r2SCAN+SOC predicts that the (100) surface of Cu2GeSTe2 (Imm2) (6.2 Å film) (remark: doubtful: it includes the strain energy of another functional's geometry) has a surface energy of 0.36 J m-2. r2SCAN+D3(BJ) gives the (1 0 0) facet of La2AgGa2 (P4/mbm) (14.2 Å film) (remark: doubtful: it includes the strain energy of another functional's geometry) a surface energy of 1.22 J m-2. r2SCAN+SOC gives the (001) surface of Sr2SiF8 (C2/m) (4.4 Å film) (remark: doubtful: it includes the strain energy of another functional's geometry) a surface energy of 0.38 J m-2. GGA-PBEsol gives the (0001) facet of Pt3In (P63/mmc) (4.6 Å film) a surface energy of 1.50 J m-2. MACE-MPA-0 (machine-learned potential) predicts that the (0 1 0) facet of CaBi2O4 (Fdd2) (14.9 Å film) has a surface energy of 0.50 J m-2. MEAM (force field) gives the (11-20) facet of Co3Cu (R-3m) (7.4 Å film) a surface energy of 1.95 J m-2. r2SCAN meta-GGA predicts that the (1 1 0) facet of CoPtNi2Al4 (P4mm) (6.1 Å film) has a surface energy of 1.70 J m-2. r2SCAN+D3(BJ) gives the (1 0 0) facet of SrZn2AlSi (I4mm) (6.4 Å film) a surface energy of 1.20 J m-2. GGA-PBEsol predicts that the (11-20) facet of RhPd (P3m1) (6.8 Å film) has a surface energy of 2.32 J m-2. r2SCAN meta-GGA gives the (11-20) facet of Y2PtTe (R-3m) (10.2 Å film) a surface energy of 1.00 J m-2. HSE12s predicts that the (11-20) surface of MnCu3Al6 (P3m1) (6.1 Å film) (remark: doubtful: it includes the strain energy of another functional's geometry) has a surface energy of 0.93 J m-2. SevenNet-0 (machine-learned potential) predicts that the (11-20) facet of RuIr (P-6m2) (5.4 Å film) has a surface energy of 2.53 J m-2.